DFT results

With r²SCAN, we obtain for SrPt5Si3 (#63) a magnetic moment of 0.00 μB/atom.